First-principles data

crystal	symmetry	case	theory	specific surface energy [J/m²]
monoclinic TiGeSi	C2/c	(001) slab, 4.4 Å thick film	SevenNet-l3i5 (machine-learned potential)	1.4
trigonal ordered In₀.₅Ga₀.₅Bi	P3m1	(112̄0) slab, 4.6 Å thick film	GGA-PBEsol	0.3